Computed values

RbPaF6 in Cmme by DFT-LDA (remark: doubtful) → CBM effective mass 7.48 m0
VHf2TaSi4 in Pmmm, #47 by DFT (PBEsol) → volume per atom 15.5 Å³/atom
Nb3Ru4In in R-3m, #166, +1.5% (0001) biaxial strain by r2SCAN meta-GGA → volume per atom 16.1 Å³/atom
ordered Cd0.5Zn0.5Se0.25Te0.75 in Fmm2, #42 by PET-OMAD-S (machine-learned potential) → lowest optical-branch frequency at the BZ center (negative for an imaginary mode) 44.09 cm⁻¹
GdCuGe in P6_3/mmc, #194 by PET-OMat-S (machine-learned potential) → enthalpy of formation -0.69 eV per atom
chalcostibite CuSbS2 by HSE06+D3 → strong-absorption onset (α = 10 μm⁻¹) 2.455 eV, reflectivity at 589 nm 33.99 %, refractive index at a wavelength of 589 nm 3.787, absorption index k at 589 nm 0.185, refractive index at a wavelength of 193 nm 2.148, absorption index k at 193 nm 1.710
C3Si7 in Cm, #8, +0.8% (001) biaxial strain by r2SCAN meta-GGA → distance from carbon to the furthest atom in its first coordination sphere 2.017 Å, out-of-plane strain ε_⊥ for the (001) orientation -0.444 %
CaInVF6 in P312, #149 by TASK → calculated band-gap energy 0.83 eV
MgGa2GeO6 in R3, on the lattice of MgGa2SnO6 by HSE06+BSE → median energy of optical excitations 8.752 eV
CaLaAlSn in Amm2, #38, same cell size and shape as CaLaGaSn by DFT (PBEsol) → average DOS within approximately ±0.2 eV of the Fermi level 0.588 states/eV per atom, Fermi velocity averaged over the Fermi surface 2.982 10⁵ m/s, polycrystalline shear modulus in the Voigt-Reuss-Hill approximation 28.59 GPa, Young's modulus (Voigt–Reuss–Hill average) 73.24 GPa, Poisson's ratio from the Hill-averaged bulk and shear moduli 0.281, polycrystalline longitudinal elastic wave velocity v_l 4.444 km s⁻¹
MgMnPd2 in R-3m by HSE06 hybrid DFT → volume per atom 15.7 Å³/atom
In2S3 in R-3c, +1.5% uniaxial strain along [0001] by PET-OMat-S (machine-learned potential) → energy difference ΔE with respect to the unstrained lattice 1.220 meV per atom, tension-positive uniaxial stress 1.154 GPa